Calculated properties

| formula | symmetry | system | functional | remark | result |
|---|---|---|---|---|---|
| β-divanadium pentoxide | - | native oxygen interstitial (O_i) | HSE06 | - | E(2+/1+) - E_VBM 0.55 eV; E_CBM - E(2+/1+) 2.34 eV |
| KSnO(PO4) | Pna21 | Al on Sn's site, site 4a at 0.25 0.75 0.8 | r²SCAN with HSE06 band edges | - | E(1+/0) - E_VBM 0.73 eV |
| tribarium diarsenate | #166 | native oxygen interstitial (O_i) | r²SCAN with HSE06 band edges | further charges may be stable | E(0/2-) - E_VBM 3.06 eV; E_CBM - E(0/2-) 3.22 eV |
| amorphous silicon-oxygen (33.3 at.% Si and 66.7 at.% O) | - | copper atom occupying a silicon site (CuSi), mean over sites | r²SCAN | the same calculation in HSE06 failed its lab check; a learned potential made the glass | E(0/1-) - E_VBM 1.66 eV; E(1-/2-) - E_VBM 4.37 eV |